ordered Cs0.5Rb0.5PbI3 in Pmn2_1 by AM05 (remark: doubtful: it includes the strain energy of another functional's geometry) → energy of mixing from CsPbI3 and RbPbI3 in the Pnma structure -0.096 meV/atom